Simulation summary

HSE06 predicts that L12 FeNi3 in #221 (+1.2% biaxial strain in the (001) plane) has a net magnetic moment of 1.52 μB/atom. Experimentally, unstrained FeNi3 (Cu3Au type, Pm-3m) has a saturation moment per atom of 1.2 μB (0 K, ordered state).